IrCo3Si8 [Cmmm]; PBEsol; density of states within about 0.4 eV of the Fermi level: 0.343 states/eV per atom
rhombohedral double perovskite Ba<sub>2</sub>BiSbO<sub>6</sub>, +1% biaxial strain in the (0001) plane; PBEsol; median energy of the optical transitions: 6.553 eV; energy relative to the unstrained cell: 1.935 meV/atom; mean in-plane stress, positive in tension: 2.184 GPa
intermetallic FeRu<sub>4</sub>In<sub>5</sub> [P4/mmm, #123], on the lattice of FeCo4In5; r²SCAN; net magnetic moment: 0.2 μB per atom
hcp Lu, -0.75% uniaxial strain along [11-20]; PBEsol; lowest optical phonon at the zone centre (negative if imaginary): 71.99 cm⁻¹